Simulation summary

HSE06 ΔSCF on r2SCAN+rVV10 geometries gives a C atom (in C4H13N2O3Si; bonded to 3 H and N; one of 4 alike) of the adsorbed product of the step O-SiH(NMe2)2* + O3 → O-Si(NMe2)2(OOOH)* (earlier: SiH(NMe2)3 binds at O-H and loses NMe2 as HNMe2) on α-cristobalite SiO2(101) with 4.9 Q³ silanols/nm² (adsorbed at a surface density of 0.61 × 10¹⁴ per cm²) (remark: its lab check passed, but had no case like this; the product may have lower forms) a core-level C 1s binding energy (from the vacuum level of the adsorbate-free surface, calibrated to one measured line) of 291.20 eV.
HSE06 ΔSCF on r2SCAN+rVV10 geometries predicts that a C atom (in C11H24N3Zr; bonded to H, 2 C and Zr) of reacted ZrCp(NMe2)3 (turned into C11H24N3Zr (with H from the slab, on Hf and O)) on hydroxylated m-HfO2(001) at a bridging OH coverage of 7.6 nm⁻² (adsorbed at a surface density of 0.95 × 10¹⁴ per cm²) (remark: its lab check passed, but had no case like this; other products may be lower) has a core-level C 1s binding energy (from the vacuum level of the adsorbate-free surface, calibrated to one measured line) of 288.61 eV.